Computed values

Formula & Symmetry & System & Method & Remark & Result \\
\hline
a-In-Ga-O (cation ratio In:Ga = 3:1) & - & H atom (of a hydroxyl; nearest O at 0.975 and 2.03 Å; its O has In at 2.22 Å (which has 6 O), In at 2.26 Å (6 O), In at 2.60 Å (7 O)) at interstitial H (charge +1; as a hydroxyl; nearest metals In at 2.6 Å, In at 2.7 Å, In at 2.8 Å, Ga at 2.9 Å and In at 3.5 Å) & LAK on r2SCAN geometries & such values missed their lab check, which had only other elements; a learned potential made the glass & C_Q (e²qQ/h) of ²H 0.270 MHz; EFG asymmetry parameter η 0.02 \\
the gas-phase ligand exchange Ga(CH3)3 + AlH3 → GaH(CH3)2 + AlH2(CH3) & - & - & ωB97M-V//ωB97X-D3(BJ) & not checked against measurements & ΔH$_{rxn}$ at 298 K -12.8 kJ mol⁻¹; reaction free energy ΔG at 100 °C and 1 bar -21.9 kJ mol⁻¹; reaction free energy ΔG at 200 °C and 1 bar -24.4 kJ mol⁻¹; reaction free energy ΔG at 300 °C and 1 bar -26.9 kJ mol⁻¹; reaction free energy ΔG at 400 °C and 1 bar -29.4 kJ mol⁻¹ \\
InGaZnO$_4$ & P2/m & lithium on the zinc site next to a vacancy on the oxygen sublattice, Ga and Zn ordered in rows, charge 0, spin 1/2, on the O site with 3 In and 1 Zn at a mean 2.12 Å, about Cs symmetry, nucleus: In with 6 O at 2.14 to 2.21 Å, 5.79 Å from the atom with the most spin & PBEsol on HSE06 geometries & this charge is never the stable one & C$_Q$(¹¹⁵In) 146 MHz; Voronoi atomic spin population ρ 0.004 electrons \\
reaction NH* → H* + N* on Si/Ti-terminated C54-TiSi2(131) (axes a < b < c) & - & - & rev-vdW-DF2 & - & nitrogen-hydrogen distance in the activated complex (bond being broken) 1.40 Å; ν$_{imag}$ of the transition state (magnitude, slab frozen) 1383 cm-1; q$_{Bader}$(ads) at the TS -1.67 e; zero-point vibrational energy correction to the forward reaction barrier -0.15 eV \\
the reaction CH3NHC* → CH3NC* + H* on Co(0001) & - & - & rev-vdW-DF2 & this method missed its lab check & reaction barrier measured from the adsorbed reactant 1.15 eV \\
HfCp2Cl2 adsorbed on hydroxylated α-Al2O3(0001), with 15.3 bridging OH per nm² & - & molecular adsorbate, areal density 0.73 nm⁻² & HSE06-D3//r2SCAN+rVV10 & not checked against measurements & E$_{ad}$ (negative values indicate attraction to the surface) -1.17 eV \\
P on the Ni sublattice at the Σ9 (221)[1-10] symmetric tilt GB of CsCl-ordered NiAl & - & 1 solute atom per 0.74 nm² & PBEsol & not checked against measurements; the cut leaves faces that lie above the crystal's plain ones & Rice-Wang strengthening energy per solute atom (positive = strengthening, negative = embrittling), solute in its most stable site on either fracture surface -1.97 eV \\
amorphous SiO$_2$ surface bearing 4.1 OH groups per nm² & - & inhibitor layer of isopropanol (bound by iPrOH → C3H7O* + H*, opening a bond of the surface), lateral cell area: 1.45 nm² & rev-vdW-DF2//r2SCAN+rVV10 & r2SCAN+rVV10 missed its lab check on layers' densities and losses; one more molecule would fit; one patch of a glass that a learned potential made; sensitive to the site; the slab has a lower form; this layer may not form & reaction energy per additional molecule on increasing the coverage from 0.7 to 1.4 nm⁻² -1.15 eV; reaction energy per additional molecule on increasing the coverage from 1.4 to 2.1 nm⁻² -0.45 eV \\